First-principles data

Cd$_{2}$Be$_{3}$STe$_{4}$ (R3m, No. 160) by DFT-r2SCAN (remark: without LO-TO splitting) -> highest Γ-point phonon frequency 493 cm^-1
Ba$_{2}$MgAl$_{2}$As$_{4}$ (C2/m, No. 12) by DFT-r2SCAN -> formation energy -1.00 eV atom⁻¹